Simulation summary

We ran a mean-field microkinetic model on RPBE//rev-vdW-DF2 (worse than guessing on published processes) on the TaSi2 film grown by thermal ALD from sequential Ta(CH3)3Cl2 and SiH2Cl2 exposures, in that order, on Si-terminated TaSi2(10-12) (doses: 10 Pa for 2 s then 100 Pa for 10 s, with 5 s purges) (remark: this model missed its lab check; the model has no sink for the precursor's carbon, so any that stays limits growth; some by-products' volatility is assumed; saturation is unsure, as dense layers rebuild the surface; no growth of TaSi2; that may be false, as this functional puts deposition too far uphill; not yet steady) and found that its net Si gain per ALD cycle at a substrate temperature of 100 °C is -0.018 atoms/nm² and its net Ta gain per ALD cycle at a substrate temperature of 100 °C is 0.00 atoms/nm². When thermal atomic layer deposition of TiSi2 on the Si-terminated (021) surface of C49-phase TiSi2 (lattice parameters a < c < b) using TiCl4 followed by SiH2I2 (doses: 10 Pa for 2 s then 100 Pa for 10 s, with 5 s purges) is calculated with a mean-field microkinetic model on RPBE//rev-vdW-DF2 (worse than guessing on published processes) (remark: this model missed its lab check; no growth of TiSi2; that may be false, as this functional puts deposition too far uphill), the net Si gain per ALD cycle at a substrate temperature of 400 °C is 0.00 atoms/nm² and the net Ti gain per ALD cycle at a substrate temperature of 400 °C is 0.00 atoms/nm². When three-step thermal ALD of WSi2 with WBr5, SiH4 and H2 pulses, in that order, on Si-terminated tetragonal WSi2(112) (doses: 10 Pa for 2 s then 100 Pa for 10 s then 100 Pa for 10 s, with 5 s purges) is calculated with a mean-field microkinetic model on optB88-vdW//rev-vdW-DF2 (worse than guessing on published processes) (remark: this model missed its lab check; growth from the precursor alone may be false; some by-products' volatility is assumed; saturation is unsure, as dense layers rebuild the surface; no growth of WSi2; that may be false, as this functional puts deposition too far uphill; the outcome rests on a by-product's vapour pressure, which is very unsure), the net Si gain per ALD cycle at a substrate temperature of 200 °C is -0.0063 atoms/nm² and the net W gain per ALD cycle at a substrate temperature of 200 °C is 0.00 atoms/nm². We ran a mean-field microkinetic model on optB88-vdW//rev-vdW-DF2 (worse than guessing on published processes) on thermal ALD of TiSi films on a (210)-oriented, Si-terminated TiSi substrate (b < c < a) by successive exposures to TiCl4 and Si2H6 (doses: 10 Pa for 2 s then 100 Pa for 10 s, with 5 s purges) (remark: this model missed its lab check; some by-products' volatility is assumed; no growth of TiSi; that may be false, as this functional puts deposition too far uphill) and found that its net Si gain per ALD cycle at a substrate temperature of 100 °C is 0.00 atoms/nm², its net Ti gain per ALD cycle at a substrate temperature of 100 °C is 0.00 atoms/nm², its net Si gain per ALD cycle at a substrate temperature of 200 °C is 0.00 atoms/nm², its net Ti gain per ALD cycle at a substrate temperature of 200 °C is 0.00 atoms/nm², its net Si gain per ALD cycle at a substrate temperature of 300 °C is 0.00 atoms/nm² and its net Ti gain per ALD cycle at a substrate temperature of 300 °C is 0.00 atoms/nm².